compound, system, theory, remark, "Hf 4f7/2 core-level binding energy (CLBE, from the surface's pre-adsorption vacuum level, aligned to one measured peak) [eV]"
fluorinated monoclinic HfO2(-111) surface (18.3 F/nm²), "surface Hf atom (bonded to 3 O and 4 F, and to O of the adsorbate; 2.2 Å below the adsorbate-free surface's top heavy atom) beside intact adsorbed O3, at a coverage of 0.76/nm²", r2SCAN ΔSCF on r2SCAN+rVV10 geometries, "its lab check passed, but had no case like this; the surface is metastable, as it has a lower form; its calibration, in a metal, may not carry over; less sure for a transition metal in a compound", 24.87